DFT results

the reaction SiHCl* → SiH* + Cl* on Ru(0001) by optB88-vdW//rev-vdW-DF2 (remark: not checked against measurements) => energy change of the surface reaction, each species adsorbed on its own -0.46 eV
methylated amorphous SiO$_{2}$ with 2.8 Si-CH$_{3}$/nm² and 1.4 OH/nm² (model of SiOCH), reaction OH* + BuPO3H2 → O2P(OH)Bu* + H2O (BuPO3H2 = butylphosphonic acid), 1.45 nm² of surface per supercell by ωB97M-V//r2SCAN+rVV10 with a CCSD(T) cluster correction (remark: not checked against measurements; one patch of a glass that a learned potential made; the slab may have a lower form) => energy change of reaction from isolated reactants to adsorbed products -0.89 eV, E(separated products) − E(separated reactants) -0.39 eV, desorption energy E$_{des}$ of the gas-phase product 0.50 eV
bare Mo(110), reaction MoO2Cl2 → MoO2Cl* + Cl* at a full inhibitor layer of bis(dimethylamino)dimethylsilane (bound by SiMe2(NMe2)2 → SiC6H17N2* + ½ H2; 2.0 per nm²), 1.54 nm² cell by rev-vdW-DF2//r2SCAN+rVV10 (remark: not checked against measurements; the inhibitors move aside, over an unknown barrier) => energy change of reaction from isolated reactants to adsorbed products -4.38 eV